Calculated properties

With PBEsol ΔSCF on r2SCAN+rVV10 geometries, we obtain for an N atom (bonded to 2 C and Si) of intact adsorbed SiH3(NiPr2) on bare (111)-oriented copper surface (at a coverage of 1.14/nm²) (remark: its lab check passed, but had no case like this; at best metastable, as a reacted form is lower) a N 1s core-electron binding energy (CEBE) from E_F on a scale anchored to one measured line of 398.18 eV. Calculations on the Σ85 (920)[001] symmetric tilt grain boundary in fcc Al with RPBE (remark: not checked against measurements) yield a work of separation, W_sep of 1.34 J/m2. With r2SCAN+rVV10, we obtain for SiH2(NEt2)2 adsorbed on α-cristobalite SiO2(101) with 4.9 single silanols per nm² (molecular adsorbate, areal density 0.61 nm⁻²) a shortest H-bond distance r(H···N), surface O-H donor of 1.84 Å, a largest Si-N bond length change, adsorbed minus free molecule of 0.029 Å, a largest C-N bond length change, adsorbed minus free molecule of 0.019 Å and a largest Si-H bond length change, adsorbed minus free molecule of -0.015 Å. With r2SCAN+rVV10, we obtain for Zn/Ti co-doped zinc-blende AlN (4.17% Zn and 4.17% Ti, as fractions of cation sites) (0 GPa, Al₄₄Zn₂Ti₂N₄₈ quasirandom supercell, single configuration) a mean Bader charge on Al atoms of 2.49 e, a mean Bader charge on Ti atoms of 2.03 e, a mean Bader charge on Zn atoms of 1.07 e and a mean Bader charge on N atoms of -2.41 e. Calculations on B3-type AlN with Yb at 4.17% cation-site occupancy (0 GPa, Al₄₆Yb₂N₄₈ quasirandom supercell, single configuration) with GGA-PBEsol (remark: not checked against measurements) yield a relative energy with respect to the wurtzite phase of 50.9 meV per formula unit. Calculations on I adsorbed on clean Pt(111), coverage 11.2 nm⁻² (0.80 nm² surface cell) with RPBE//r2SCAN+rVV10 (remark: a rebuilt layer, which a real surface needn't reach; r2SCAN+rVV10 missed its lab check on level shifts; r2SCAN+rVV10's magnetism here may be an artefact) yield an electron work function of 5.88 eV and a work function shift with respect to the unmodified surface of 0.38 eV. Calculations on Mn substituting for Cu at the metastable Σ5 (310)[001] symmetric tilt grain boundary in θ-CuAl₂ (most compressed Cu substitutional site, solute coverage 1/0.91 nm⁻²) with r²SCAN (remark: not checked against measurements) yield a segregation energy relative to a substitutional site in bulk CuAl₂ (negative = favorable segregation) of 0.02 eV. Calculations on a free-standing (011) slab of polar orthorhombic (Pca21) Hf₀.₅Zr₀.₅O₂ with 8 cation layers (polar axis c, Hf and Zr in alternate planes, with 1 × (O²⁻ added on the positive face and O²⁻ taken off on the negative face) per 37 Å² cell) with PBEsol on r2SCAN+rVV10 geometries (remark: not checked against measurements; it may have no barrier to the lower form; only metastable) yield a difference in vacuum energy level, positively poled face minus negatively poled face of 1.32 eV. Calculations on a Cl atom (bonded to In of the surface; accepting an H bond from O) of reacted SiMe3Cl (split into C3H9Si (on O) and Cl (on In)) on amorphous InGaZnO4 with 6.9 OH per nm² (coverage 0.86 per nm²) with r2SCAN on r2SCAN+rVV10 geometries (remark: one small patch, and a learned potential made the glass; the surface is metastable, as it has a lower form; other products may be lower) yield a ground-state partial charge on Cl from Bader analysis of -0.67 e, a Bader charge on Cl in the core-hole state, including the charge of the hole of 0.06 e and an adsorbate Bader electron gain in the core-hole state (overstates charge transfer) of 0.23. With PBEsol + Boltzmann transport with a constant mean free path, we obtain for CaPdSn (space group #62) (after r2SCAN structural relaxation, unit cell with b < a < c) (remark: the same calculation in r2SCAN missed its lab check) a 295 K Hall concentration (unsigned, from the mean Hall coefficient) of 3.05 ×10²² cm⁻³ and a Hall mobility at 295 K divided by the mean free path in nm of 1.05 cm2/V·s. Calculations on gaseous AlMe3(OH2)⁺ (doublet, cation of: aquatrimethylaluminium) with ωB97X-D3(BJ) yield a highest Hirshfeld spin density on any one methyl ligand of 0.76 and a Hirshfeld spin population on the aqua ligand of 0.01. With r2SCAN+rVV10//rev-vdW-DF2, we obtain for CH₂C(CH)C(CH₂)CH₂ adsorbed at the Ru/Si-terminated (110) face of CsCl-type RuSi (remark: the same calculation in rev-vdW-DF2 missed its lab check) a formation energy relative to CH₄(g) and H₂(g) of 7.18 eV.